Calculations on PbS2 (P63mc) with HSE06+D3 yield a calculated band gap of 0.69 eV.
With DD-r2SCANH with spin-orbit coupling, we obtain for LaKSe2 (R-3m) a calculated band gap of 3.58 eV.
Calculations on Pr4IrAl (F-43m) with r2SCAN meta-GGA (remark: 4f levels left out) yield a calculated band gap of 0.00 eV.
With optB86b-vdW, we obtain for TaHfSe (P4/nmm) a calculated band gap of 0.00 eV.
With r2SCAN meta-GGA, we obtain for InZn3AgS5 (P1) a calculated band gap of 1.73 eV.
With optB86b-vdW, we obtain for HfTeS (P3m1) a calculated band gap of 0.00 eV.
With HSE06 hybrid DFT, we obtain for silinaite (NaLiSi2O5·2H2O) a calculated band gap of 6.89 eV.
Calculations on YZnPO (R-3m) with DD-r2SCANH with spin-orbit coupling yield a calculated band gap of 2.22 eV.
With r2SCAN+rVV10, we obtain for Bi2Sr (P21/m) a calculated band gap of 0.00 eV.
With HSE06 hybrid DFT, we obtain for Sn2SiSe6 (C2/c) a calculated band gap of 2.02 eV.